At the transition-state theory on ωB97M-V//r2SCAN+rVV10 level, the reaction N-H* + Ru(EtCp)(dmpd) → N-Ru(dmpd)* + EtCpH (Ru(EtCp)(dmpd) = (2,4-dimethylpentadienyl)(ethylcyclopentadienyl)ruthenium) at a full inhibitor layer of acetic acid (bound by AcOH + NH2* → C2H3O2* + NH3; 4.3 per nm²), less one molecule per cell, on NH2/NH-terminated amorphous Si3N4 (4.3 NH2/nm², 4.3 NH/nm²) (1.16 nm² cell, gas at 10 Pa) (remark: not checked against measurements; a spectator ligand has slipped on or left its metal; its edge-sharing tetrahedra may be unusually reactive; one patch of a glass that a learned potential made; the slab has a lower form; with estimated vibrations) shows an Arrhenius activation energy of the reaction from the adsorbed state at 250 °C of 3.28 eV, a lg(k/s⁻¹) for the reaction starting from the adsorbed state, 250 °C of -19.2, a log10(k_−1/s⁻¹) for the reverse step at 250 °C of 9.8 and a log10 of the reaction probability at 250 °C of -28.0.
At the transition-state theory on rev-vdW-DF2//r2SCAN+rVV10 level, the reaction [C2H5O]* + Mo(NtBu)2(NMe2)2 → NMe2* + [C2H5O]Mo(NtBu)2(NMe2) (Mo(NtBu)2(NMe2)2 = bis(tert-butylimido)bis(dimethylamido)molybdenum) at a full inhibitor layer of ethanol (bound by EtOH → C2H5O* + ½ H2; 6.7 per nm²) on bare W(110) (1.48 nm² cell, gas at 10 Pa) (remark: not checked against measurements; a higher saddle may lie on the way; an inhibitor lifts off the surface, over an unknown barrier; from a constrained structure, not a true saddle; with estimated vibrations) shows an Arrhenius activation energy of the reaction from the adsorbed state at 250 °C of 2.75 eV, a lg(k/s⁻¹) for the reaction starting from the adsorbed state, 250 °C of -17.2, a log10(k_−1/s⁻¹) for the reverse step at 250 °C of -4.9 and a log10 of the reaction probability at 250 °C of -31.2.
At the transition-state theory on HSE06-D3(BJ)//r2SCAN+rVV10 level, the reaction O-H* + ZrCl4 → O-ZrCl3* + HCl at a full inhibitor layer of (dimethylamino)trimethylsilane (bound by SiMe3(NMe2) + H* → SiC3H9* + C2H7N; 2.8 per nm²) on amorphous SiO2 with 4.1 OH per nm² (1.45 nm² cell, gas at 10 Pa) (remark: not checked against measurements; one patch of a glass that a learned potential made; the slab has a lower form; with estimated vibrations) shows an Arrhenius activation energy of the reaction from the adsorbed state at 250 °C of 1.22 eV, a lg(k/s⁻¹) for the reaction starting from the adsorbed state, 250 °C of -0.6, a log10(k_−1/s⁻¹) for the reverse step at 250 °C of 10.5 and a log10 of the reaction probability at 250 °C of -11.3.
According to transition-state theory on r2SCAN+rVV10, the reaction Ru(EtCp)2 → C14H17Ru* + H* (by C-H scission; Ru(EtCp)2 = bis(ethylcyclopentadienyl)ruthenium) at a full inhibitor layer of 1,3-dimethylimidazol-2-ylidene (bound by IMe → C5H7N2* + ½ H2; 3.8 per nm²), less one molecule per cell, on clean ruthenium (0001) surface (1.57 nm² cell, gas at 10 Pa) (remark: not checked against measurements; with estimated vibrations) has an Arrhenius activation energy of the reaction from the adsorbed state at 250 °C of 0.69 eV, a log10 of the pre-exponential factor for the reaction from the adsorbed state in s⁻¹ at 250 °C of 12.8, a lg(k/s⁻¹) for the reaction starting from the adsorbed state, 250 °C of 6.2, a log10(k_−1/s⁻¹) for the reverse step at 250 °C of 7.2 and a log10 of the reaction probability at 250 °C of -3.3.
According to transition-state theory on optB88-vdW//r2SCAN+rVV10, the reaction Mo(NtBu)2(NMe2)2 → Mo(NtBu)(NMe2)2* + NtBu* (Mo(NtBu)2(NMe2)2 = bis(tert-butylimido)bis(dimethylamido)molybdenum) at a full inhibitor layer of (dimethylamino)trimethylsilane (bound by SiMe3(NMe2) → SiC5H14N* + ½ H2; 2.0 per nm²), less one molecule per cell, on clean molybdenum (110) surface (1.54 nm² cell, gas at 10 Pa) (remark: not checked against measurements; the inhibitors move aside, over an unknown barrier; with estimated vibrations) has an Arrhenius activation energy of the reaction from the adsorbed state at 250 °C of 0.58 eV, a lg(k/s⁻¹) for the reaction starting from the adsorbed state, 250 °C of 7.5, a log10(k_−1/s⁻¹) for the reverse step at 250 °C of 6.2 and a log10 of the forward rate per site in s⁻¹ at 250 °C, ignoring the reverse reaction of 4.1.
According to transition-state theory on optB88-vdW//r2SCAN+rVV10, the reaction O-[C4H12NSi]* + WCl5 → O-WCl4* + [C4H12NSi]Cl at a full inhibitor layer of bis(dimethylamino)dimethylsilane (bound by SiMe2(NMe2)2 + H* → SiC4H12N* + C2H7N; 1.8 per nm²) on amorphous Al2O3 with 7.2 OH per 100 Å² of surface (1.11 nm² cell, gas at 10 Pa) (remark: not checked against measurements; from a constrained structure, not a true saddle; one patch of a glass that a learned potential made; the slab has a lower form; the true top may be higher; with estimated vibrations) has an Arrhenius activation energy of the reaction from the adsorbed state at 400 °C of 0.49 eV, a lg(k/s⁻¹) for the reaction starting from the adsorbed state, 400 °C of 9.6, a log10(k_−1/s⁻¹) for the reverse step at 400 °C of 7.6 and a log10 of the reaction probability at 400 °C of -1.9.